formula; symmetry; system; measured; functional; remark; result
MgNi2In4(11-20) surface; R-3m; slab thickness = 10.7 Å; -; r2SCAN+rVV10; -; electronic density of states near the Fermi level (within about 0.2 eV) 0.487 states/eV per atom
Mg3MnO4; Cmmm; Al substituting for Mn, 1 in 8; -; r2SCAN+rVV10; doubtful: the moment doesn't fit the electron count, so bands are partly filled on this k-mesh; "computed width of the largest electronic gap close to EF 2.171 eV; computed ε(lowest unoccupied) − ε(highest occupied) 0.000 eV"
La2Cu2SO3; R-3m; -; -; DFT (PBEsol); -; "energy at which optical absorption first reaches 10 per micrometre 2.616 eV; power reflection coefficient at 589 nm 21.52 %; index of refraction at 589 nm 2.731; extinction coefficient at 589 nm 0.018; index of refraction at 193 nm 1.970; extinction coefficient at 193 nm 1.222"
SnSi4C5; P3m1; Ga_Si center (site 1 of 4), 1 of 16 replaced; -; r2SCAN meta-GGA; -; substitutional energy 1.95 eV
Ca3La4; I4/mmm; -; -; DFT (PBEsol); -; B0 23 GPa
Y6RuIn2; P31m; Zr substituting for Y (14-fold site), 1 in 18; -; HSE06 hybrid DFT; -; electronic density of states near the Fermi level (within about 0.4 eV) 0.900 states/eV per atom
CdIn2GeO6; R3; neutral V_Cd center, cell size N_atoms = 40; -; r2SCAN meta-GGA; -; "mean outward displacement of first-shell atoms from the defect site 0.075 Å; maximum atomic displacement in the host lattice 0.203 Å"
calcium pyroniobate; C2/m; -; Ca2Nb2O7 (phase not stated): band gap 4.3 eV (powder); HSE06 hybrid DFT; -; "computed width of the largest electronic gap close to EF 5.708 eV; computed ε(lowest unoccupied) − ε(highest occupied) 5.708 eV"